Simulation summary

crystal; symmetry; system; method; remark; result
As2O9V3; P4bm; double counting: following, kelvin: 600; PBEsol+DMFT at 600 K with no U on the anions; -; magnetic-ion contribution to the states at the poorer edge of the DMFT gap (0 if there is no gap or a wide band sets it) 74 %
As3Mn5; Imm2; -; r2SCAN; -; formation enthalpy -0.4 eV atom⁻¹
Ba2SrFe2TiO8; P4/mmm; (101) surface; r2SCAN+U; -; valence band maximum below the vacuum level 4.5 eV
B72KMg35; P6/mmm; -; a learned potential, on a structure that the potential relaxed and DFT didn't; -; "V_MLIP (MLIP-relaxed geometry, not DFT-relaxed) 9.61 Å³/atom; MLIP formation energy (MLIP-relaxed structure, no DFT relaxation) -0.124 eV atom⁻¹; machine-learned force field energy above the hull of competing phases (MLFF-optimised geometry, not optimised by DFT) 40 meV per atom"
Ga15SbAs16; I-43m; -; r2SCAN; -; V/N 23 Å³/atom
Hf6N2Po; C222_1; -; r2SCAN; -; formation enthalpy -0.9 eV atom⁻¹
GeN2Sc3; P6_3/mmc; (10-10) face; r2SCAN; -; workfunction 2.9 eV
Zr5Pt2In4; Pbam; (310) surface; r2SCAN; -; workfunction 4.1 eV
HfIrSi; Pnma; -; r2SCAN; -; compression modulus 228 GPa
AsB5P4; C222_1; -; r2SCAN+rVV10; -; V/N 12 Å³/atom
Ag7MnO12; F-43m; (331) surface, no spin; r2SCAN; -; surface energy γ 0.7 J/m^2
Co3Ni2O8; C2/m; -; r2SCAN; -; "mass per unit volume 5.85 g cm⁻³; E_compound − E_competing phases 27 meV per atom; cohesive energy (E_coh) 4.71 eV atom⁻¹; Fermi-level density of states 0.19 per eV per atom"
NiO3Te; Pnma; -; HSE06; -; V/N 12 Å³/atom
Bi15Ni26S16; P1; -; r2SCAN+rVV10; -; "shear modulus G 22 GPa; Young's modulus (Y) 59 GPa"
(NH4)2C4O4; C2/m; -; r2SCAN+rVV10; -; "mass per unit volume 1.52 g cm⁻³; E_compound − E_competing phases 181 meV per atom; cohesive energy (E_coh) 4.50 eV atom⁻¹"
Ca4I12LiNaRb2; C2/m; -; HSE06; -; theoretical bandgap energy 4.9 eV
N2SnZn; Pmc2_1; -; HSE06; -; theoretical bandgap energy 1.3 eV
KYZrO4; Pmmn; -; HSE06; -; theoretical bandgap energy 5.8 eV
N4Na2SrTh2; R-3m; (0001) face; r2SCAN+rVV10; -; "IE (semilocal DFT) 1.57 eV; depth of the conduction band minimum below the vacuum level in semilocal DFT -0.23 eV"
CoGa2; Fddd; (311) face; PET-MAD, on structures that it relaxed and DFT didn't; on (311), with the saddle 0.31 eV below the gas; dissociative adsorption barrier of gas-phase H2 (MLIP, on MLIP-relaxed structures) 0.00 eV
Ti6InGa; P-6m2; -; PBEsol; -; formation enthalpy -0.2 eV atom⁻¹
FeIrMnOs; P2_1/m; -; r2SCAN; -; "shear modulus G 116 GPa; Young's modulus (Y) 296 GPa"
BrH2Sc; R-3m; -; r2SCAN; -; net spin moment 0.0 μB per atom
Rb2PbTe2; Ibam; (011) surface; r2SCAN; -; surface energy γ 0.1 J/m^2
C8Sn2Ti7V2; P-3m1; -; r2SCAN; -; "mass per unit volume 5.82 g cm⁻³; E_compound − E_competing phases 50 meV per atom; cohesive energy (E_coh) 6.55 eV atom⁻¹; Fermi-level density of states 0.13 per eV per atom"
bromellite (BeO); -; (21-30) face; r2SCAN+U; -; surface energy γ 1.6 J/m^2
CuCdZnTe3; P-3m1; -; r2SCAN+rVV10; -; net spin moment 0.0 μB per atom
VMoAl3Si; Pc; -; PBEsol; -; V/N 14 Å³/atom
AlFeNbOs; F-43m; -; r2SCANh; -; net spin moment 0.0 μB per atom
InLa2O2; I4/mmm; -; r2SCAN+rVV10; -; compression modulus 58 GPa
AlGa3O8Zn2; R-3m; -; r2SCAN; -; formation enthalpy -2.2 eV atom⁻¹
Sc3InO2; Pmmn; (101) surface; r2SCAN; -; surface energy γ 1.0 J/m^2